First-principles data

compound, space group, functional, electron band mass [m_0]
K2BaCd2Te4, C2/m, r2SCAN+rVV10, 0.25